When V₃Fe₅ [Im3̄m] is calculated with r2SCAN, the perceptual lightness L* is 77, the CIE 1976 a* coordinate is 2, the yellowness (b*) is -1 and the C*ab is 2.
We ran r2SCAN shifted to the HSE06 gap on La₂Nb₃O₈S₂ [Pnnm] and found that its calculated absorption onset relative to the band gap is 0.85 eV, its photon energy hν at the 10 per micron onset of direct absorption is 2.78 eV, its absorption coefficient at 589 nm from direct transitions is 0.52 per μm and its ideal solar cell efficiency η (thickness L = 0.5 μm, direct absorption) is 15.2 %.
We ran HSE06 on YScO₂Te [P2₁/m] and found that its calculated band gap is 2.0 eV.
We ran r2SCAN+rVV10 on Cs₂Pa₂USe₆ [C2/m] and found that its net spin moment is 0.5 μB per atom.
When Cs₂NaInI₄ [P2/m] is calculated with r2SCAN+rVV10 shifted to the HSE06 gap, the photon energy hν at the 1 per micron onset of direct absorption is 3.60 eV, the calculated absorption onset relative to the band gap is 0.25 eV, the photon energy hν at the 10 per micron onset of direct absorption is 3.94 eV, the absorption coefficient at 589 nm from direct transitions is 0.00 per μm and the ideal solar cell efficiency η (thickness L = 0.5 μm, direct absorption) is 0.9 %.
When Sr2ZnBiAs [P21/m] is calculated with r2SCAN+rVV10, the electron DOS effective mass is 0.77 m_e, the effective conduction band density of states (300 K) is 1.7e+19 per cm³, the spacing of the two lowest CBs is 0.00 eV, the effective mass (holes) is 0.14 m_e, the hole DOS effective mass is 0.27 m_e and the effective density of states in the valence band at 300 K is 3.5e+18 per cm³.
When CrMnB₃ [Cmcm] is calculated with r2SCAN, the average atomic basin volume of chromium from Bader analysis is 8.2 Å3, the average atomic basin volume of manganese from Bader analysis is 9.1 Å3 and the average atomic basin volume of boron from Bader analysis is 7.6 Å3.
We ran r2SCAN+U on CaNi₂(P₂O₇)₂ [P1] and found that its single-crystal elastic constant C24 is 3.0 GPa, its single-crystal elastic constant C25 is -0.7 GPa, its single-crystal elastic constant C26 is -13.3 GPa, its single-crystal elastic constant C34 is 12.5 GPa, its single-crystal elastic constant C35 is 5.7 GPa and its single-crystal elastic constant C36 is 9.9 GPa.
When Ag₂AuSn [I4̄m2] is calculated with r2SCAN, the Fermi-level density of states g(EF) in the presence of SOC is 0.21 per eV per atom.
When Ba₄Ag₂Zn [I4/mmm] is calculated with r2SCAN, the electric field gradient Vzz at Ba is 5.16 ×10²¹ V/m², the ηQ(Ba) is 0.21, the modulus of the barium nuclear quadrupole coupling e²Qq/h is 29.4 MHz, the highest zero-field quadrupole resonance frequency of the Ba nuclei is 14.8 MHz, the electric field gradient Vzz at Ag is -2.21 ×10²¹ V/m² and the ηQ(Ag) is 0.44.
We ran r2SCAN on Sr2Pd4CuSb3 [P-4m2] and found that its modulus of the copper nuclear quadrupole coupling e²Qq/h is 15.4 MHz and its highest zero-field quadrupole resonance frequency of the Cu nuclei is 7.70 MHz.
When FrVS₃ [P1̄] is calculated with r2SCAN+rVV10, the average atomic basin volume of francium from Bader analysis is 41.3 Å3, the average atomic basin volume of vanadium from Bader analysis is 9.6 Å3 and the average atomic basin volume of sulfur from Bader analysis is 29.4 Å3.
We ran r2SCAN+U on Na₂CrH₂F₈ [C2/m] and found that its single-crystal elastic constant C11 is 86.9 GPa, its single-crystal elastic constant C12 is 12.2 GPa, its single-crystal elastic constant C13 is 25.7 GPa, its single-crystal elastic constant C22 is 58.5 GPa, its single-crystal elastic constant C23 is 23.4 GPa and its single-crystal elastic constant C33 is 69.4 GPa.
We ran r2SCAN on SrAg₂SnGe [I4mm] and found that its absorptive part ε2 of the interband dielectric function averaged from 800 to 2500 nm is 14.
We ran r2SCAN on Ca₂Pt₂Si [C2/c] and found that its bulk modulus B is 89 GPa.
We ran r2SCAN on LaAg₂Al₄Si [P4/nmm] and found that its bulk modulus B is 91 GPa.